Simulation summary

When the surface reaction Rh(PF₃)₂* → Rh(PF₃)* + PF₃* on the (011) face of MnP-type RhSi (lattice axes ordered b < a < c) with Si termination and 12.6 preadsorbed Si per nm² (simulation cell of 1.58 nm² in the surface plane) is calculated with r²SCAN+rVV10//rev-vdW-DF2 (remark: the same calculation in rev-vdW-DF2 missed its lab check on clean surfaces' barriers; the barrier may be too high, as the path starts above the reactants' lowest state; the search may have missed a lower arrangement of the layer), the reaction barrier measured from the adsorbed reactant is 0.58 eV, the ETS − E(separately adsorbed products) is 0.72 eV and the change in transition-state energy from the clean surface, with both energies relative to the gas is -0.73 eV. We ran rev-vdW-DF2 on Al(C₂H₅)(CH₃)* → Al(CH₃)* + C₂H₅* on D0₂₃ ZrAl₃(110) (Al-terminated) (remark: this method missed its lab check; the top lies below the separated reactants or products) and found that its reaction barrier measured from the adsorbed reactant is -0.04 eV. When the decomposition step of surface-bound cyclic CH₂CH₂CH₂CH₂CH₂ to cyclic CH₂CH₂CH₂CH₂CH plus adsorbed H on Co/Si-terminated CoSi₂(110) is calculated with rev-vdW-DF2 (remark: this method missed its lab check), the reaction barrier measured from the adsorbed reactant is 0.98 eV and the transition-state energy referenced to the vapour-phase reactant is 0.46 eV. We ran rev-vdW-DF2 on the reaction SiCl4* → SiCl3* + Cl* on Si-terminated tetragonal MoSi2(112) precovered with 5.6 I per nm² (1.24 nm² cell) (remark: this method missed its lab check on clean surfaces' barriers; the surface itself rearranges; the barrier may be too high, as the path starts above the reactants' lowest state; the layer rearranges into a higher form than its reference, and a lower one may exist; the search may have missed a lower arrangement of the layer) and found that its reaction barrier measured from the adsorbed reactant is 2.13 eV. We ran rev-vdW-DF2 on the elementary step NH₃* → NH₂* + H* on the Rh(111) surface precovered by 2.5 Me-amd nm⁻² (1.57 nm² cell, Me-amd: N,N'-dimethylacetamidinate) (remark: this method missed its lab check on clean surfaces' barriers) and found that its reaction barrier measured from the adsorbed reactant is 1.24 eV, its ETS − E(separately adsorbed products) is 1.26 eV and its transition-state energy referenced to the vapour-phase reactant is 0.41 eV. When the dissociation of adsorbed SiHCl₃ into adsorbed SiHCl₂ and Cl on the I-covered, Si-terminated Mo₃Si(110) surface (5.9 I nm⁻²) (simulation cell of 1.35 nm² in the surface plane) is calculated with r²SCAN+rVV10//rev-vdW-DF2 (remark: the same calculation in rev-vdW-DF2 missed its lab check on clean surfaces' barriers; the layer rearranges into a higher form than its reference, and a lower one may exist; only an estimate, as no saddle converged), the reaction barrier measured from the adsorbed reactant is 2.21 eV and the transition-state energy referenced to the vapour-phase reactant is 1.88 eV. We ran RPBE//rev-vdW-DF2 on *C₂H₂ → *CHC + *H on NiAl(100) (Al-terminated) and found that its reaction barrier measured from the adsorbed reactant is 1.54 eV and its transition-state energy referenced to the vapour-phase reactant is -0.99 eV. When the reaction CH3CH(CH3)OH* → CH3C(CH3)OH* + H* on Mo(110) precovered with 2.7 CH2CHCH2 per nm² (1.12 nm² cell) is calculated with rev-vdW-DF2 (remark: this method missed its lab check on clean surfaces' barriers), the reaction barrier measured from the adsorbed reactant is 1.16 eV, the transition-state energy referenced to the vapour-phase reactant is 0.45 eV and the change in transition-state energy from the clean surface, with both energies relative to the gas is 0.60 eV. When bond cleavage in MoP(PF₃)* yielding Mo(PF₃)* and P* on the Mo/N-terminated (001) facet of β-phase Mo₂N is calculated with optB88-vdW//rev-vdW-DF2 (remark: the same calculation in rev-vdW-DF2 missed its lab check; the saddle has no imaginary mode on a rigid slab; the barrier may be too low, as DFT didn't follow the whole path), the reaction barrier measured from the adsorbed reactant is 0.87 eV. We ran rev-vdW-DF2 on the decomposition of Si₃H₈* to SiH₃SiH₂* + SiH₃* on Cp-covered Ni/Si-terminated NiSi(111) at 1.9 Cp/nm² (simulation cell of 1.54 nm² in the surface plane) (remark: this method missed its lab check on clean surfaces' barriers) and found that its reaction barrier measured from the adsorbed reactant is 0.76 eV, its ETS − E(separately adsorbed products) is 2.28 eV and its transition-state energy referenced to the vapour-phase reactant is 0.16 eV. When the reaction Ru(EtCp)2* → Ru(EtCp)* + (EtCp)* on Ru(0001) precovered with 7.5 CO per nm² (simulation cell of 1.59 nm² in the surface plane) is calculated with rev-vdW-DF2 (remark: this method missed its lab check on clean surfaces' barriers; DFT didn't follow the whole path), the reaction barrier measured from the adsorbed reactant is 1.24 eV. We ran rev-vdW-DF2 on decomposition of SiH₃Cl* to SiH₃* + Cl* on Ru/Si-terminated RuSi(110) in the CsCl structure type, preloaded with 12.3 F/nm² (simulation cell of 0.97 nm² in the surface plane) (remark: this method missed its lab check on clean surfaces' barriers; the surface itself rearranges; the layer rearranges into a lower form than its reference; an adsorbed state may be short-lived; it may split as it lands; the layer has a lower arrangement that the search missed; the barrier may be far too high, as the path may not begin at the reactant's lowest pose; counts from the reactant's rearranged layer; the top may be too high, as its layer is in a higher form than the reactant's; may include a further rebuilding of the surface; only an estimate, as no saddle converged) and found that its reaction barrier measured from the adsorbed reactant is 1.48 eV. When CH₃NC(ads) → CH₂NC(ads) + H(ads) on C54-TiSi₂(131) (Si/Ti termination, a < b < c) is calculated with optB88-vdW//rev-vdW-DF2 (remark: the same calculation in rev-vdW-DF2 missed its lab check), the reaction barrier measured from the adsorbed reactant is 0.90 eV. When the reaction Ru(Cp)* → Ru* + (Cp)* on Al/Ru-terminated RuAl(110) is calculated with optB88-vdW//rev-vdW-DF2 (remark: the same calculation in rev-vdW-DF2 missed its lab check; a much lower path may exist; DFT didn't follow the whole path), the reaction barrier measured from the adsorbed reactant is 1.54 eV. We ran RPBE//rev-vdW-DF2 on the reaction Ti(CH3CH(CH3)O)3* → TiO(CH3CH(CH3)O)2* + CH3CHCH3* on N/Ti-terminated TiN(100) and found that its reaction barrier measured from the adsorbed reactant is 1.11 eV. When the formation of 2 OH* from H₂O₂* on Ir(111) at a precoverage of 2.9 PF₃ nm⁻² (simulation cell of 1.03 nm² in the surface plane) is calculated with RPBE//rev-vdW-DF2, the reaction barrier measured from the adsorbed reactant is 0.08 eV, the ETS − E(separately adsorbed products) is 1.96 eV and the change in transition-state energy from the clean surface, with both energies relative to the gas is -0.03 eV. When the reaction Al(CH3)2(Cp)* → Al(CH₃)₂* + (Cp)* on Al/Co-terminated CoAl(110) is calculated with r²SCAN+rVV10//rev-vdW-DF2 (remark: the same calculation in rev-vdW-DF2 missed its lab check; an adsorbate's ring lies on the surface, and has nearly left its metal; a lower path, on which other bonds change too, may exist; the slab's lower magnetic state isn't used; further bonds break past the saddle), the reaction barrier measured from the adsorbed reactant is 0.20 eV. When the reaction PtF6* → PtF5* + F* on Si-terminated PtSi(011) (axes b < a < c) precovered with 2.5 H per nm² (1.58 nm² cell) is calculated with r²SCAN+rVV10//rev-vdW-DF2 (remark: the same calculation in rev-vdW-DF2 missed its lab check on clean surfaces' barriers; it may split as it lands; further bonds break past the saddle), the reaction barrier measured from the adsorbed reactant is 0.10 eV. When *MoOBr₄ → *MoBr₄ + *O on Mo₅Si₃(110) (Si-terminated) is calculated with r²SCAN+rVV10//rev-vdW-DF2 (remark: the same calculation in rev-vdW-DF2 missed its lab check; the barrier may be far too high, as the path may not begin at the reactant's lowest pose), the reaction barrier measured from the adsorbed reactant is 0.63 eV and the transition-state energy referenced to the vapour-phase reactant is -3.59 eV. When the elementary step CH₃O* → HCHO* + H* on the Al/Cu-terminated θ-CuAl₂(101) surface is calculated with optB88-vdW//rev-vdW-DF2 (remark: the same calculation in rev-vdW-DF2 missed its lab check), the reaction barrier measured from the adsorbed reactant is 1.77 eV. When the reaction Ni(CH2CHCH2)(Cp)* → Ni(CH2CCH2)(Cp)* + H* on Ni-terminated δ-Ni2Si(100) (axes b < a < c) precovered with 13.4 Si per nm² (simulation cell of 1.05 nm² in the surface plane) is calculated with rev-vdW-DF2 (remark: this method missed its lab check on clean surfaces' barriers; the surface itself rearranges), the reaction barrier measured from the adsorbed reactant is 2.47 eV and the transition-state energy referenced to the vapour-phase reactant is 0.20 eV. When the reaction Ni(CH2CHCH2)(Cp)* → Ni(Cp)* + CH2CHCH2* on Al-terminated Ni2Al3(10-11) is calculated with optB88-vdW//rev-vdW-DF2 (remark: the same calculation in rev-vdW-DF2 missed its lab check), the reaction barrier measured from the adsorbed reactant is 0.31 eV and the transition-state energy referenced to the vapour-phase reactant is -0.96 eV. When the reaction MeCpH* → (MeCp)* + H* on Si-terminated HfSi(210) (axes b < c < a) (MeCpH: 1-methylcyclopentadiene) is calculated with rev-vdW-DF2 (remark: this method missed its lab check; the saddle is mainly another motion than the bond's breaking), the reaction barrier measured from the adsorbed reactant is 0.56 eV and the transition-state energy referenced to the vapour-phase reactant is -0.69 eV. When the reaction N(CH3)2* → CH3NCH2* + H* on Al-terminated Al3Ta(110) precovered with 17.2 Al per nm² (1.4 nm² cell) is calculated with rev-vdW-DF2 (remark: this method missed its lab check on clean surfaces' barriers; the barrier may be too high, as the path starts above the reactants' lowest state; the saddle has no imaginary mode on a rigid slab), the reaction barrier measured from the adsorbed reactant is 1.78 eV and the change in transition-state energy from the clean surface, with both energies relative to the gas is 0.43 eV.